{"formula": "Ce-Ga compound CeGa2", "sg": "P6/mmm, No. 191", "case": "(11-20) surface plane, thickness t = 4.2 Å", "xc": "PBEsol", "surface energy per unit area [J/m^2]": 1.41}